DFT results

formula	symmetry	method	remark	result
Ca2Ni	Pnma	r2SCAN+rVV10	metallic, and in good metals electrons carry most of the heat	bulk over shear modulus 1.83; longitudinal sound speed 4.09 km/s; transverse sound speed 2.30 km/s; mean sound speed 2.56 km/s; Debye temperature 249 K; minimum lattice thermal conductivity 0.52 W/(m K)
NaZn2AlSe4	I-42m	hybrid DFT (HSE06)	-	theoretical band gap 2.71 eV
K2BaCu(NO2)6	Fmmm	DFT (r2SCAN)	-	site moments (Cu) 0.56 μB
C2H12F4N2O2V	P21	r2SCAN+U+rVV10	-	site moments (V) 0.74 μB